Computed values

Task: estimate the spin-polarized r2SCAN+rVV10 on geometries relaxed without spin result for a shorted capacitor of polar (Pca21) Hf0.5Zr0.5O2 (001) between Ti-ended TiN(111) electrodes (8 cation planes thick, ordered alloy, rock-salt TiN strained to fit the film, abrupt single-domain model, polarization counted from cubic fluorite, with Ru in place of the metal of the electrode's first plane at its top interface, polarized toward the top interface) (remark: the same calculation in HSE06 missed its lab check).
Answer: electron barrier (interface that the polarization points away from) 1.14 eV, electron barrier (interface that the polarization points toward) 2.68 eV, hole barrier (interface that the polarization points away from) 3.53 eV and hole barrier (interface that the polarization points toward) 1.98 eV

Q: What does r2SCAN+rVV10 + harmonic transition-state theory on rescaled r2SCAN geometries and vibrations give for Ar migration by the interstitial mechanism in CoAl (Pm-3m) (under 1 bar of Ar, as if the solution stayed dilute and no compound formed) (remark: not checked against measurements; run without spin, though r2SCAN would give the crystal moments; the small cell strains the interstitial, raising its energy; the small cell strains the saddle, raising its energy)?
A: The log10 of the permeability in atoms/(m s) (100 °C) is -177.4, the log10 of the permeability in atoms/(m s) (400 °C) is -91.5 and the log10 of the permeability in atoms/(m s) (800 °C) is -51.7.

Q: What does DFT (r2SCAN) give for carbon hopping between interstitial positions in trimolybdenum silicide (Pm-3n, #223) (at the highest saddle for diffusion in three dimensions, C next to 4 Mo and 1 Si)?
A: The shortest C-Mo distance is 1.92 Å, the shortest C-Si distance is 1.96 Å, the distance of C from the nearest ideal Mo site is 1.57 Å and the length of C's hop is 0.99 Å.

Q: What does hybrid DFT (HSE06) give for the carbon–sulfur complex (C(O)–S(O)) in m-hafnium dioxide (charge -1, spin 1/2, on the O site with 4 Hf at a mean 2.20 Å and the O site with 3 Hf at a mean 2.08 Å, about C1 symmetry, nucleus: C with 4 Hf at 2.17 to 2.26 Å and 1 S at 2.39 Å, part of the defect and with the most spin) (remark: this charge is never the stable one)?
A: The isotropic ¹³C hyperfine coupling a is 46.9 MHz, the axial ¹³C hyperfine coupling b (A∥ = a + 2b) is 45.4 MHz, the net spin on the atom (in its Voronoi cell) is 0.501 electrons, the net s spin on the atom (in its PAW sphere) is 0.015 electrons and the net p spin on the atom (in its PAW sphere) is 0.260 electrons.